First-principles data

Q: What does r²SCAN with the gap of HSE06, with independent particles give for Hf3 O12 Pb4 Ti1 (space group Pm, No. 6)?
A: The max. principal RI (λ = 532 nm) is 2.44.